| Formula | Space group | Case | Theory | Remark | Result |
|---|---|---|---|---|---|
| tetragonal Mg₆InAl | P4/mmm | Ag incorporated on the Mg sublattice (next to 2 Al, 2 In and 8 Mg), 8.33% Ag doping | HSE06 | - | D(E) averaged from about 0.4 eV below to about 0.4 eV above E_F 0.383 states/eV per atom |
| TiWCoPt | Pmmm | - | PBEsol | - | D(E) averaged from about 0.4 eV below to about 0.4 eV above E_F 0.876 states/eV per atom |
| trigonal Zr₃IrRhAuZn₃ | P3 | In incorporated on the Ir sublattice, 1 out of 6 | N12 | - | D(E) averaged from about 0.4 eV below to about 0.4 eV above E_F 0.613 states/eV per atom |
| LaRu | P63/mmc | neutral Xe interstitial, 32-atom cell | PBEsol | doubtful | D(E) averaged from about 0.4 eV below to about 0.4 eV above E_F 0.673 states/eV per atom |
| tetragonal La₁₂AgAl₃ | P4/mmm | - | LDA | - | D(E) averaged from about 0.4 eV below to about 0.4 eV above E_F 1.305 states/eV per atom |
| monoclinic Mo₃Co₂PtAl₂ | Pm | neutral Al vacancy (12-fold site), supercell size: 32 atoms | r2SCAN | - | D(E) averaged from about 0.4 eV below to about 0.4 eV above E_F 0.682 states/eV per atom; degree of spin polarisation around E_F -14.83 %; net magnetic moment of the simulation cell (spin only) 14.8 μB; maximum atom-resolved spin moment 1.881 μB |
| Ca2Pd7GaP3 | I-4m2 | neutral Ca-on-Pd antisite (site 3 of 4), 26-atom cell | r2SCAN+D3(BJ) | - | D(E) averaged from about 0.4 eV below to about 0.4 eV above E_F 0.374 states/eV per atom |
| SrPt3P | C2/m | La substituting for Sr, 1 in 6 | HSE12s | doubtful: the cells may differ in a second way, such as a distortion that only some of them made, so their differences needn't come from the stated change | D(E) averaged from about 0.4 eV below to about 0.4 eV above E_F 0.264 states/eV per atom |